* Y2H2BrI3 (P-3m1), P-3m1 order with 5% unlike pairs: rev-vdW-DF2 energy relative to the P3m1 order with 20% unlike pairs -0.143 meV/atom
* LiMgPdSn (P4_222, no. 93): WC (remark: doubtful: it includes the strain energy of another functional's geometry) energy of formation -0.54 eV per atom